First-principles data

Formula  Symmetry  Functional  Result
orthorhombic PtPd2RhFe2  Pmc21, no. 26  r²SCAN  Fermi-level DOS including spin-orbit effects 0.49 per eV per atom
orthorhombic Pt5Pd6Mg  Cmmm, no. 65  r²SCAN  Fermi-level DOS including spin-orbit effects 1.24 per eV per atom
orthorhombic CuPtLa2  Amm2, no. 38  r²SCAN  Fermi-level DOS including spin-orbit effects 0.89 per eV per atom; binding energy per atom relative to free atoms (SOC included) 4.89 eV/atom
tetragonal SnPt4  I4/m, no. 87  r²SCAN  Fermi-level DOS including spin-orbit effects 0.68 per eV per atom